Simulation summary

Crystal, Functional, "Ir-H distance (new bond, first product) [Å]", MBO(Ir–H) for the new bond in the first product, Hirshfeld stockholder charge on the first product's iridium atom [e], Interatomic distance R(Si-Cl) of the newly created bond in the second product [Å], MBO of the newly formed Si–Cl bond in product 2, Hirshfeld atomic charge of Si in the second reaction product [e]
gas-phase ligand-exchange reaction IrCl3 + SiH2Cl2 → IrHCl2 + SiHCl3, ωB97X-D3(BJ), 1.54, 0.98, 0.21, 2.03, 1.22, 0.35